{"compound": "GaSb2O4Br", "space_group": "P4/mmm", "method": "r2SCAN", "direction-averaged hole mass mh (harmonic mean) [m₀]": 0.717, "median optical transition energy [eV]": 6.018}
{"compound": "Cl4Cs2O2Os", "space_group": "C2/m, No. 12", "method": "HSE06", "remark": "doubtful", "direction-averaged hole mass mh (harmonic mean) [m₀]": 4.642}
{"compound": "AlInO6W", "space_group": "P312, No. 149", "method": "HSE12+SOC", "direction-averaged hole mass mh (harmonic mean) [m₀]": 0.925, "Voigt–Reuss–Hill shear modulus [GPa]": 142.3, "Hill-averaged Young's modulus [GPa]": 359.4, "ω_max(Γ) of the simulation cell [cm⁻¹]": 883.1, "mixing energy relative to Al2WO6 and In2WO6 in the P-31m structure [meV/atom]": 40.67, "Poisson's ratio from the Hill-averaged bulk and shear moduli": 0.263}
{"compound": "ordered Hf0.5Zr0.5RhSb", "space_group": "R3m, No. 160", "method": "PBEsol", "direction-averaged hole mass mh (harmonic mean) [m₀]": 0.407, "Voigt–Reuss–Hill shear modulus [GPa]": 69.36, "Hill-averaged Young's modulus [GPa]": 181.0, "elastic stiffness c11 [GPa]": 248.6, "elastic stiffness c12 [GPa]": 108.6}